When IrPtBi4 in P2/m, monoclinic is calculated with r2SCAN+rVV10, the imaginary dielectric function ε2 (interband only) at 0.5 eV is 64, the imaginary dielectric function ε2 (interband only) at 0.75 eV is 32, the imaginary dielectric function ε2 (interband only) at 1 eV is 25, the imaginary dielectric function ε2 (interband only) at 1.25 eV is 23, the imaginary dielectric function ε2 (interband only) at 1.5 eV is 21 and the imaginary dielectric function ε2 (interband only) at 2 eV is 20. When PbYbF6 in C2/m, monoclinic is calculated with HSE, the theoretical minimum direct energy gap is 2.41 eV. When HfCo2Au in P4/mmm, tetragonal is calculated with r²SCAN, the maximum ρλ over the transport axes is 31.8 ×10⁻¹⁶ Ω m² and the transport spin polarisation is -26 %. We ran r2SCAN+U on Ag2FeSbO6 in P2_1/c, monoclinic and found that its B/G is 2.21, its longitudinal sound velocity vL is 6.07 km/s, its transverse sound velocity is 3.22 km/s, its average sound velocity is 3.60 km/s, its TD is 474 K and its glass limit of κ_lat is 1.4 W m-1 K-1. When Sc6Ni2As in Immm, orthorhombic is calculated with r²SCAN, the unscreened plasma frequency is 1.41 eV, the square root of the mean-square Fermi velocity is 1.34 ×10⁵ m/s, the λ × ρ0 is 37.6 ×10⁻¹⁶ Ω m², the minimum plasma energy ħω_p is 1.30 eV, the ωp,max is 1.55 eV and the ρ × λ (best axis) is 31.7 ×10⁻¹⁶ Ω m². We ran r2SCAN+U on RbK2CrO4 in Fmm2, orthorhombic and found that its maximum sphere-projected spin moment is 0.77 μ_B. We ran r²SCAN on Rh2ZnSn2 in P4/mbm and found that its Sn 5p electron count per atom (filled states) is 2.7 and its mean energy of the filled tin 5p states measured from the Fermi level is -4.07 eV. When Hg3VSe2F6 in C2/m, monoclinic is calculated with r2SCAN+U+rVV10, the average Bader volume of Hg is 22.3 Å^3, the average Bader volume of V is 6.5 Å^3, the average Bader volume of Se is 26.2 Å^3 and the average Bader volume of F is 13.5 Å^3. We ran r²SCAN on CaMgAuAl in Cmc21 and found that its imaginary dielectric function ε2 (interband only) at 3 eV is 11 and its imaginary dielectric function ε2 (interband only) at 5 eV is 3.8. When RbYP4O12 in P2_1/c, monoclinic is calculated with r2SCAN shifted to the HSE06 gap, the threshold energy for direct absorption of 1 per micrometer is 8.18 eV, the theoretical onset–gap separation (E_onset − E_gap) is 0.61 eV, the threshold energy for direct absorption of 10 per micrometer is 8.46 eV, the absorption coefficient at 589 nm from direct transitions is 0.00 per μm and the ideal PCE at 0.5 μm absorber thickness (direct transitions only) is 0.0 %. We ran r²SCAN on PdAuSb4 in P2_1/c, monoclinic and found that its electronic density of states at the Fermi level N(EF) is 0.45 per eV per atom. We ran r²SCAN on Sc2Mg3Fe2 in Cmmm, orthorhombic and found that its average spin moment per Fe atom including induced moments is 1.72 μ_B. When Ba8Bi4Zr3O24 in I4/mmm, tetragonal is calculated with HSE, the theoretical bandgap energy is 3.21 eV. We ran r2SCAN+rVV10 on Na2O2·8H2O in C2/c, monoclinic and found that its dE_g/dP is 196 meV/GPa, its theoretical slope of Eg versus the natural logarithm of volume is -5.66 eV, its theoretical derivative of the smallest direct gap with respect to ln V is -5.71 eV and its bulk modulus B is 28.8 GPa. We ran r2SCAN+U+rVV10 on Co5FeO12 in C2/m, monoclinic and found that its shortest Co–O bond length is 1.87 Å and its shortest Fe–O bond length is 1.87 Å. When NaGdTe4 in P4/nbm, tetragonal is calculated with HSE, the theoretical bandgap energy is 0.66 eV. We ran r²SCAN on CaHfTiPt2 in I-4m2, tetragonal and found that its G is 40.2 GPa, its tensile modulus is 108 GPa, its Poisson's ratio (μ) is 0.35, its density ρ is 10.2 g/cm³, its bulk modulus B is 120 GPa and its Ranganathan–Ostoja-Starzewski anisotropy index is 0.14. When Sr2MgAsP in Cmc2_1, orthorhombic is calculated with r2SCAN+rVV10, the energy above hull (E_hull) is 10 meV/atom, the cohesion energy is 3.72 eV per atom and the density ρ is 3.69 g/cm³. When La2Ni3GaSi4 in P-4m2, tetragonal is calculated with r²SCAN, the La 5d electron count per atom (filled states) is 2.4, the mean energy of the filled lanthanum 5d states measured from the Fermi level is -2.97 eV, the La 4f electron count per atom (filled states) is 0.2, the mean energy of the filled lanthanum 4f states measured from the Fermi level is -1.98 eV, the Ni 3d electron count per atom (filled states) is 8.9 and the mean energy of the filled nickel 3d states measured from the Fermi level is -2.19 eV. We ran r²SCAN on BaAuInGe2 in I4mm, tetragonal and found that its orbital-resolved DOS at EF for Ba 5d (eV⁻¹ per Ba atom) is 0.26, its orbital-resolved DOS at EF for Au 5d (eV⁻¹ per Au atom) is 0.10, its orbital-resolved DOS at EF for In 5s (eV⁻¹ per In atom) is 0.037, its orbital-resolved DOS at EF for In 5p (eV⁻¹ per In atom) is 0.24, its orbital-resolved DOS at EF for Ge 4s (eV⁻¹ per Ge atom) is 0.050 and its orbital-resolved DOS at EF for Ge 4p (eV⁻¹ per Ge atom) is 0.38. We ran r²SCAN on HfTi8 in I4/mmm, tetragonal (remark: metallic, and in good metals electrons carry most of the heat) and found that its B/G is 2.73, its longitudinal sound velocity vL is 5.32 km/s, its transverse sound velocity is 2.64 km/s, its average sound velocity is 2.96 km/s, its TD is 337 K and its glass limit of κ_lat is 0.86 W m-1 K-1. When K6NpO6 in R-3, rhombohedral is calculated with r²SCAN, the electron effective mass in the ab plane is 5.9 m0 and the c-axis electron effective mass is 12 m0. We ran r²SCAN on V2IrC in R3m, rhombohedral and found that its width of the hyperbolic frequency range is 0.04 eV and its mean imaginary part of the interband dielectric function from 800 to 2500 nm is 59. When La2Ni2Ru in C2/c, monoclinic is calculated with r²SCAN, the unscreened plasma frequency is 2.41 eV, the square root of the mean-square Fermi velocity is 2.25 ×10⁵ m/s, the λ × ρ0 is 20.6 ×10⁻¹⁶ Ω m², the minimum plasma energy ħω_p is 2.01 eV, the ωp,max is 2.99 eV and the ρ × λ (best axis) is 14.1 ×10⁻¹⁶ Ω m².